Ba$_8$Cu$_3$Au$_3$Zn$_2$ (Fmm2) was studied in PBEsol, where its E$_f$ equals -0.3 eV/atom. Within LDA, Si$_2$CGe (C2) (remark: doubtful: it includes the strain energy of another functional's geometry) is found to have an E$_f$ of 0.2 eV/atom. SrTeF$_6$ (C2/m) was studied in r2SCAN, where its E$_f$ equals -2.9 eV/atom. K2PdSSe (Cm) was studied in r2SCAN, where its E$_f$ equals -1.1 eV/atom. Ag$_2$SiS$_3$ (P2$_1$/c) was studied in PBEsol, where its E$_f$ equals -0.4 eV/atom. Within LAK, HfZr$_2$S$_2$Te$_4$ (Cm) (remark: doubtful: it includes the strain energy of another functional's geometry) is found to have an E$_f$ of -1.2 eV/atom. YRh$_2$Ga$_2$ (P4/nmm) was studied in LDA (remark: doubtful: it includes the strain energy of another functional's geometry), where its E$_f$ equals -0.8 eV/atom. Within HSE06, RuRhZnSn (F$\bar{4}$3m) (remark: doubtful: it includes the strain energy of another functional's geometry) is found to have an E$_f$ of -0.5 eV/atom. Y$_6$Ag$_4$AlGa (C2/m) was studied in LDA (remark: doubtful: it includes the strain energy of another functional's geometry), where its E$_f$ equals -0.4 eV/atom. Hf$_4$NiGe (I422) was studied in optB86b-vdW (remark: doubtful: it includes the strain energy of another functional's geometry), where its E$_f$ equals -0.5 eV/atom. IrCo$_4$ (I4/mmm) was studied in r2SCAN (remark: doubtful: it includes the strain energy of another functional's geometry), where its E$_f$ equals 0.1 eV/atom. Within r2SCAN, ZrTi$_3$Pd$_{12}$ (P$\bar{3}$m1) is found to have an E$_f$ of -0.7 eV/atom. Ir$_2$BiAsS$_2$ (P2$_1$) was studied in PET-OMAD-S (machine-learned potential), where its E$_f$ equals -0.4 eV/atom. Ca$_3$PdIn$_3$Ge$_2$ (P$\bar{6}$2m) was studied in PET-OMat-S (machine-learned potential), where its E$_f$ equals -0.6 eV/atom. AgCuS$_6$ (C2/m) was studied in r2SCAN+D4, where its E$_f$ equals -0.1 eV/atom. Within PET-OMAD-S (machine-learned potential), Na4Lu4Se5S3 (Cm) is found to have an E$_f$ of -1.6 eV/atom. In$_8$PAs$_7$ (R3m) was studied in r2SCAN, where its E$_f$ equals -0.4 eV/atom. RbHS (R3m) was studied in PBEsol, where its E$_f$ equals -0.8 eV/atom. Measurements on RbHS (R-3m) find a formation enthalpy of -62.4 kcal/mol, or -0.902 eV/atom (298 K). Within SevenNet-l3i5 (machine-learned potential), Zr3NiCu2Al3 (P-62m) is found to have an E$_f$ of -0.5 eV/atom. Ti$_2$MnIn (P4/mmm) was studied in r2SCAN+rVV10, where its E$_f$ equals -0.2 eV/atom. Y$_4$SnSiS$_2$ (I$\bar{4}$m2) was studied in RPA@r2SCAN, where its E$_f$ equals -1.6 eV/atom. BaPd2Ga (P63/mmc) was studied in r2SCAN+SOC (remark: doubtful: it includes the strain energy of another functional's geometry), where its E$_f$ equals -0.7 eV/atom. Within LDA, TaNbW$_4$ (P$\bar{1}$) is found to have an E$_f$ of -0.1 eV/atom. Within TM, MgNi2Sb (Fm-3m) (remark: doubtful: it includes the strain energy of another functional's geometry) is found to have an E$_f$ of -0.3 eV/atom. Ni$_6$InSn (P$\bar{6}$m2) was studied in MACE-MPA-0 (machine-learned potential), where its E$_f$ equals -0.1 eV/atom. Ba$_2$ZnSn (P2$_1$/m) was studied in PET-OMat-S (machine-learned potential), where its E$_f$ equals -0.4 eV/atom. Zr$_4$ZnCdO (P$\bar{1}$) was studied in MS1 (remark: doubtful: it includes the strain energy of another functional's geometry), where its E$_f$ equals -0.9 eV/atom. Zn$_2$Sn$_2$AsSb$_3$ (C2) was studied in rSCAN (remark: doubtful: it includes the strain energy of another functional's geometry), where its E$_f$ equals -0.1 eV/atom. Within SevenNet-0 (machine-learned potential), Zr$_2$TiGeO$_8$ (Imm2) is found to have an E$_f$ of -2.8 eV/atom. Within rMS-RPBEl, PtCu$_3$Zn (C2/m) (remark: doubtful: it includes the strain energy of another functional's geometry) is found to have an E$_f$ of -0.2 eV/atom. Within SevenNet-0 (machine-learned potential), Sn$_2$SiGeO$_8$ (I$\bar{4}$m2) is found to have an E$_f$ of -1.8 eV/atom. La3ScCo4Ge2Si2 (I4mm) was studied in PBEsol (remark: doubtful: it relaxed to a cell whose proportions differ from the given one's by over 8%), where its E$_f$ equals -0.7 eV/atom.